DFT results

| Compound | System | Method | Remark | d(Al–N) at the TS (bond formed) [Å] | d(C–H) at the TS (bond formed) [Å] | d(Al–C) at the TS (bond cleaved) [Å] | d(N–H) at the TS (bond cleaved) [Å] | Lower-bound estimate of the transition structure's imaginary frequency [cm^-1] |
|---|---|---|---|---|---|---|---|---|
| otherwise clean InN(10-10) | reaction Al(CH3)3(g) + NH2* → NH(Al(CH3)2)* + CH4(g) (exchange with a surface group; the two bonds swap partners) at a surface In atom, a neighbouring N bears H, 1.61 nm² cell | r²SCAN+rVV10 | the surface rearranged as it relaxed | 3.14 | 1.28 | 2.26 | 1.52 | 899 |